DFT results

RPBE//r2SCAN+rVV10 predicts that a neutral In atom on Ge's site in hydrogen-terminated Ge(111) surface (1.25 nm² cell) (remark: r2SCAN+rVV10 missed its lab check) has a segregation energy from the eighth atomic layer to the top atomic layer (negative if favourable) of 0.06 eV, a segregation energy from the eighth atomic layer to the second atomic layer (negative if favourable) of -0.02 eV, a segregation energy from the eighth atomic layer to the third atomic layer (negative if favourable) of -0.08 eV, a segregation energy from the eighth atomic layer to the fourth atomic layer (negative if favourable) of 0.00 eV and a segregation energy from the eighth atomic layer to the top atomic layer, with that site's H gone to the gas as ½ H2 (negative if favourable) of 0.20 eV. DD-PBE0 on HSE06 geometries predicts that a Fe dopant on an Al site (Fe$_\text{Al}$) in wurtzite AlN (No. 186) (charge +1, spin 2, about C3v symmetry, nucleus: Al with 4 N at 1.87 to 1.95 Å, 3.12 Å from the atom with the most spin, mean of 3 alike) has a quadrupole coupling eQVzz/h of ²⁷Al of 6.65 MHz and a net spin on the atom (in its Voronoi cell) of 0.008 electrons. PBE0-D3(BJ) on r2SCAN+rVV10 geometries predicts that the reaction Si-H + NH3 → Si-NH2 + H2 of one molecule with one Si-H bond in SiN:H (Si-rich, amorphous, H content 13 at.%, model Si$_{52}$N$_{56}$H$_{16}$) (at one 1.48 Å bond picked as typical, with the attacked Si bonded to H at 1.48, N at 1.75, N at 1.76 and Si at 2.25 Å, and the leaving H to 1 Si) (remark: not checked against measurements; the glass is a bond-switching model) has an energy of the molecule beside the bond before it reacts (relative to the free gas and the empty glass) of -0.46 eV. HSE predicts that an Au dopant on an In site (Au$_\text{In}$) in zinc blende InP (No. 216) (charge +1, spin 3/2, about Td symmetry, nucleus: In with 4 P at 2.56 to 2.57 Å, 8.33 Å from the atom with the most spin, mean of 12 alike) (remark: the ground state is unsure; the isotropic part lacks core polarization) has a principal ¹¹⁵In hyperfine value (smallest in size) of -0.64 MHz, a principal ¹¹⁵In hyperfine value (middle in size) of -2.71 MHz and a principal ¹¹⁵In hyperfine value (largest in size) of -2.74 MHz. rev-vdW-DF2 gives SiH$_{3}$CH$_{3}$(ads) → SiH$_{2}$CH$_{3}$(ads) + H(ads) on NiSi$_{2}$(111) (Si termination, Ni precoverage 15.6 nm⁻²) (1.15 nm² cell) (remark: this method missed its lab check on clean surfaces' barriers) an activation barrier from the adsorbed reactant of 0.04 eV, a reverse activation barrier from the separately adsorbed products of 0.13 eV and an energy of the transition state relative to the gas-phase reactant of -1.57 eV. harmonic transition-state theory on RPBE//rev-vdW-DF2 predicts that the fragmentation of adsorbed MoBr$_{4}$ into adsorbed MoBr$_{3}$ and one bromine adatom on the Si-terminated (112) face of tetragonal MoSi$_{2}$ with silicon predeposited at an areal density of 16.9 atoms/nm² (1.24 nm² cell) (remark: the surface itself rearranges; the layer rearranges into a lower form than its reference; an adsorbed state may be short-lived; the layer has a lower arrangement that the search missed; the saddle has no imaginary mode on a rigid slab; counts from the reactant's rearranged layer; may be too fast, as any rise to the separated fragments isn't counted) has a log10 of the forward rate constant in s⁻¹ (200 °C) of 12.3, a log10 of the forward rate constant in s⁻¹ (300 °C) of 12.4 and a log10 of the forward rate constant in s⁻¹ (400 °C) of 12.4. LC-ωPBE-D3(BJ)/SMD//B3LYP-D4 predicts that Ge-H scission by HF$_{2}$⁻ (aq., Ge(GeH$_{3}$)(SiH$_{3}$)$_{2}$-H cluster for SiGe) (3 further explicit waters, etchant at 1 mol/L, direct path with no adduct) (remark: this method missed its lab check; the change with temperature is unreliable; ωB97M-V's barriers for Ge and SiGe are far above those from measured etch rates) has a log10 of the Eyring rate per bond in s⁻¹ (80 °C, 1 mol/L of etchant) of -10.1. r2SCAN+rVV10 gives an M-phase (P21/c) HfO$_{2}$ ($\bar{1}$11) film with 6 layers of metal ions and vacuum on both sides (with 2 H2O taken up on each face, doped with 2 Gd for Hf and 1 O vacancy per 44 Å² cell, dopants in the outermost cation layer) (remark: not checked against measurements) a mean change on doping in the bond vectors of cation layer 1 (counted from the face near the dopants) of 0.39 Å, a mean change on doping in the bond vectors of cation layer 2 (counted from the face near the dopants) of 0.07 Å, a mean change on doping in the bond vectors of cation layer 3 (counted from the face near the dopants) of 0.02 Å, a mean change on doping in the bond vectors of cation layer 4 (counted from the face near the dopants) of 0.01 Å, a mean change on doping in the bond vectors of cation layer 5 (counted from the face near the dopants) of 0.00 Å and a mean change on doping in the bond vectors of cation layer 6 (counted from the face near the dopants) of 0.00 Å. HSE06 on r2SCAN geometries predicts that a Ga atom (bonded to 4 O; 3.93 Å from the defect) at an O vacancy (charge +2; the missing O was bonded to 4 In; nearest metals In at 2.2 Å, In at 2.4 Å, In at 2.5 Å, In at 2.7 Å and In at 3.6 Å) in amorphous phase of In-Ga-Zn-O with 4:1:1 cation stoichiometry (remark: such values missed their lab check; a learned potential made the glass; the sign means little, as η is near 1) has a quadrupole coupling C_Q of ⁷¹Ga of -8.6 MHz. transition-state theory with Eckart tunneling on ωB97M-V//ωB97X-D3(BJ) gives the gas-phase addition OsO4 + HI → OsO3(OH)I (remark: not checked against measurements; may be far slower at low pressure) a log10 of the reaction probability per collision (100 °C, high-pressure limit) of -15.8, a log10 of the reaction probability per collision (200 °C, high-pressure limit) of -13.2, a log10 of the reaction probability per collision (300 °C, high-pressure limit) of -11.4 and a log10 of the reaction probability per collision (400 °C, high-pressure limit) of -10.1. optB86b-vdW on r2SCAN geometries gives Os on Re's site in Re (P63/mmc) (remark: not checked against measurements) a solution energy (against bulk Os) of -0.23 eV. LDA predicts that ZrO$_{2}$:Be (Pca2₁, 3.12% cation-site substitution, 1.56% of O sites vacant for charge balance) ((001) film at 0% biaxial strain, one quasi-random Zr31BeO63 cell, uniform polarization reversal with oxygen crossing the cation planes, through Pbcm) (remark: not checked against measurements) has a switching barrier of 134.1 meV per formula unit, an energy of the reversed state relative to the start, with the dopants left in place of 11.3 meV per formula unit and a spontaneous polarization (half the charge switched along c) of 71.2 μC/cm². LC-ωPBE-D3(BJ)/SMD//B3LYP-D4 gives the aqueous cleavage of the Zr-N bond of Zr(OH)3-NHZr(OH)3 (a cluster model of the oxidised surface of a nitride of Zr) by water (3 further explicit waters, in pure water, hydrolysis) (remark: this method missed its lab check; no saddle was found, so a constrained structure stands in for it; includes the metal's uptake of water; the metal may hold too few waters; forms with a further bridge, which can be much lower, were left out) a Gibbs energy of the transition state relative to the separated reactants (Zr-N breaks, 25 °C) of -92.6 kJ/mol. RPBE on rescaled r2SCAN geometries predicts that a free-standing (100) nanofilm (thickness 0.73 nm) of PtAl (No. 198) (6 atomic layers, both faces Al/Pt-terminated and cut 0.92 Å above the next Al/Pt layer, with 4.2 O atoms/nm² adsorbed in an ordered layer on the top face, 300 K, current along the more conductive in-plane <100> axis) (remark: not checked against measurements) has a ballistic conductance per width (Fermi level shifted by -0.2 eV) of 3.11 G₀/nm, a ballistic conductance per width (Fermi level shifted by -0.1 eV) of 3.15 G₀/nm, a ballistic conductance per width (Fermi level shifted by +0.1 eV) of 2.57 G₀/nm and a ballistic conductance per width (Fermi level shifted by +0.2 eV) of 1.78 G₀/nm. r2SCAN on HSE06 geometries gives a Be dopant on a Ga site neighboring the As vacancy (Be$_\text{Ga}$–V$_\text{As}$) in zinc blende GaAs (No. 216) (charge +1, spin 1/2, about Cs symmetry, nucleus: As with 4 Ga at 2.45 to 2.47 Å, 2.46 Å from the atom with the most spin, mean of 2 alike) (remark: this charge is never the stable one) a quadrupole coupling eQVzz/h of ⁷⁵As of 28.0 MHz and a net spin on the atom (in its Voronoi cell) of 0.039 electrons. HSE06 on r2SCAN geometries gives an In atom (bonded to 5 O; to 6 O without the defect; 3.93 Å from the defect) at an O vacancy holding two H (charge +2; as one H on metal and a hydroxyl; the missing O was bonded to 1 In and 2 Zn; nearest metals Zn at 1.9 Å, Zn at 2.0 Å, In at 2.1 Å, In at 3.3 Å and Ga at 3.4 Å) in amorphous phase of In-Ga-Zn-O with 3:1:2 cation stoichiometry (remark: such values missed their lab check, which had only other elements; a learned potential made the glass) a quadrupole coupling C_Q of ¹¹⁵In of 282 MHz. r²SCAN predicts that wurtzite AlN with Li on 4.17% of the cation sites and Si on 8.33% of the cation sites (stress-free, one quasi-random Al42Si4Li2N48 cell, uniform polarization reversal through the layered hexagonal structure) (remark: the same calculation in r2SCAN+rVV10 missed its lab check; real films switch at far lower fields) has an intrinsic coercive field from the path's steepest slope (forward) of 32.6 MV/cm and an intrinsic coercive field from the path's steepest slope (backward) of 32.9 MV/cm. r2SCAN+rVV10 gives Hf$_{0.5}$Zr$_{0.5}$O$_{2}$ in the antipolar Pbca structure with a cation-site Ce doping level of 12.5% (clamped to the polar phase's (001) plane at 0% biaxial strain, in its own lowest orientation, one quasi-random Hf14Zr14Ce4O64 cell) (remark: not checked against measurements) an energy relative to the polar Pca21 film of -5.8 meV per formula unit. rev-vdW-DF2//r2SCAN+rVV10 predicts that the etch step (*Ge)2GeBr2 → the surface without it + GeBr2(g) (GeBr2 leaving; once the site has reacted with 1 HBr) on Ge(111), with one Br on each top Ge atom (1.25 nm² cell) (remark: not checked against measurements; includes the relief of any strain from the step before; includes the strain of a crowded layer) has a reaction energy (to the adsorbed products, before desorption) of -0.69 eV. rev-vdW-DF2//r2SCAN+rVV10 predicts that the reaction O-W(NtBu)2(NMe2)* + H2O → O-W(NtBu)2(OH)* + HNMe2 (co-reactant's ligand exchange; following O-H* + W(NtBu)2(NMe2)2 → O-W(NtBu)2(NMe2)* + HNMe2; the grafted W is bonded to two O of the surface) on hydroxylated m-HfO$_{2}$($\bar{1}$11) with 2.3 terminal and 2.3 bridging OH groups per nm² (1.31 nm² cell) (remark: r2SCAN+rVV10 missed its lab check on barriers; a higher saddle may lie on the way; the barrier may be largely the molecule's release from another site) has an activation barrier (from the adsorbed state) of 1.96 eV, a transition-state energy (relative to the separated reactants) of 0.81 eV and a reverse barrier (from the adsorbed products) of 1.72 eV. rev-vdW-DF2 predicts that atomic H on Al–Rh-terminated RhAl(110) in the presence of 8.9 adsorbed CH$_{3}$ per nm² (1.01 nm² cell) (remark: this method missed its lab check on clean surfaces) has a formation energy (against H2(g)) of -0.12 eV and a change in adsorption energy from the clean surface (positive if weaker) of 0.38 eV. HSE06 ΔSCF on r2SCAN geometries predicts that a Mg dopant on an Al site neighboring a Cu interstitial (Mg$_\text{Al}$–Cu$_\text{i}$) in α-Al$_{2}$O$_{3}$ (No. 167) (charge 0, atom: Cu with 6 O at 2.08 Å, 1 Mg at 2.15 Å and 1 Al at 2.19 Å, part of the defect) (remark: such values missed their lab check, which had only other elements) has a core-level Cu 2p binding-energy shift (relative to Cu on Al's site at charge -2) of 2.30 eV. PBEsol on HSE06 geometries predicts that Ge on Ga's site next to Mg on Ga's site in beta-Ga2O3 (C2/m) (charge +1, spin 1/2, on the Ga site with 4 O at a mean 1.84 Å and the Ga site with 6 O at a mean 2.00 Å, about C1 symmetry, nucleus: Ga with 4 O at 1.82 to 1.90 Å, 1.9 Å from the atom with the most spin, the lower in isotropic coupling's size of 2 such) (remark: the isotropic part lacks core polarization) has an isotropic ⁶⁹Ga hyperfine coupling a of -46.6 MHz and an axial ⁶⁹Ga hyperfine coupling b (A∥ = a + 2b) of -1.09 MHz. ωB97M-V/SMD//B3LYP-D4 predicts that TS1 for OH⁻-induced cleavage of the Si-Si bond of the Si cluster model SiH$_{2}$(SiH$_{3}$)-SiH$_{3}$ in water (4 further explicit waters, etchant at 1 mol/L, associative path; at this point: Si-O forms) has a Si-Si Wiberg bond order (bond to the leaving group) of 0.98, an intrinsic atomic orbital charge on the central Si of 0.32 e, an intrinsic atomic orbital charge on the leaving Si of 0.37 e and a Si-O Wiberg bond order (forming bond) of 0.22. HSE06 on r2SCAN geometries predicts that an O atom (bonded to 3 In; 3.09 Å from the defect) at interstitial H (charge +1; as a hydroxyl; nearest metals Ga at 2.3 Å, Ga at 2.4 Å, In at 2.5 Å, Ga at 3.0 Å and In at 3.0 Å) in a-InGaO (In:Ga = 1:2) (remark: such values missed their lab check; a learned potential made the glass) has a quadrupole coupling C_Q of ¹⁷O of 5.31 MHz. HISS predicts that a Co dopant on a Ti site (Co$_\text{Ti}$) in anatase TiO$_{2}$ (net spin 2 μB at charge +1 and 1 μB at charge 0) (remark: the same atoms are lower as another defect; a lower electronic state was found; such values missed their lab check) has an emission width at 0 K (electron capture at charge +1) of 0.57 eV. r2SCAN+rVV10//rev-vdW-DF2 gives the reaction NH3* → NH2* + H* on Ru(10-15) precovered with 1.2 dmpd per nm² (1.69 nm² cell, dmpd: 2,4-dimethylpentadienyl) (remark: the same calculation in rev-vdW-DF2 missed its lab check on clean surfaces' barriers; the clean surface's cell may differ in width) an energy of the transition state less that on the clean surface, both relative to the gas of 0.18 eV. r2SCAN+rVV10 predicts that the reaction Si-C + H2S → Si-SH + H-C of one molecule with one Si-C bond in hydrogenated amorphous silicon carbide (SiC:H) with 42% H (modelled as Si40C44H60) (at one 1.9 Å bond picked for a low transition state, with the attacked Si bonded to 4 C, and the leaving C to 4 Si at angles of 86°, 121° and 122° to the bond, with the molecule beside it, before it reacts) (remark: the glass is a bond-switching model) has a Bader charge of the attacked Si of 2.72 e, a Bader charge of the leaving C of -2.67 e, a Bader charge of the molecule's S of 0.10 e and a Bader charge of the transferred H of -0.05 e. TASK on r2SCAN geometries gives In$_{2}$O$_{3}$:Ti (Ia-3, [Ti] = 4.8×10²⁰ cm⁻³, 1.56% of In sites) (periodic array of neutral dopants, site beside 6 O, at the undoped r2SCAN lattice, site symmetry 2, no spin-orbit coupling) (remark: not checked against measurements; another form is close in energy, and other methods may prefer it) a Fermi level above the conduction band edge of 0.736 eV. r²SCAN predicts that an In atom (with a share of the trapped electrons; neighbours O at 2.14, 2.16, 2.33 and 2.48 Å; nearest metal In at 2.90 Å; 4.56 Å from the defect) at interstitial H (charge -1; as a hydroxyl; nearest metals Ga at 2.4 Å, In at 2.4 Å, In at 2.5 Å, In at 2.7 Å and In at 3.5 Å) in a-InGaO (In:Ga = 3:1) (remark: not checked against measurements; a learned potential made the glass; metals trap two of the electrons, and in HSE06 such forms are almost never as stable as charge +1; includes a lasting rearrangement of the glass; without the cell's charged background, about 0.2 eV higher per unit of positive charge; with the core hole its sign may differ) has an initial-state In 1s binding-energy shift (relative to its element's mean in the defect-free film) of 0.44 eV and an initial-state In 1s binding-energy shift (relative to the same atom without the defect) of -0.25 eV. HSE gives an O vacancy near the interface of HfO2/SiO2 on Si(001) (model 2) (2.6 Å into the amorphous SiO2 from interface 1, the upper (001) face of Si against SiO2, total charge 0, reaction: Si-Si + H2O → Si-OH + H-Si) (remark: one path at one site in one model; may include a change elsewhere in the stack; not checked against measurements) an energy of the initial state relative to the neutral site alone and H2O in the gas of -0.05 eV, an energy of the transition state relative to the neutral site alone and H2O in the gas of 0.86 eV and an energy of the final state relative to the neutral site alone and H2O in the gas of -2.52 eV. r2SCAN+rVV10 predicts that the band of the bend of OH bonded to Si (3 modes per cell) at the reacting site after the step O-H* + Hf(NMe2)4 → O-Hf(NMe2)3* + HNMe2 on β-Si$_{3}$N$_{4}$(0001) (OH: 6.0 nm⁻², NH: 6.0 nm⁻²) (1.5 nm² cell) (remark: such values missed their lab check in r2SCAN+rVV10; the product may have lower forms) has a harmonic wavenumber (intensity-weighted mean) of 1029 cm-1 and a harmonic wavenumber with D in place of H of 778 cm-1.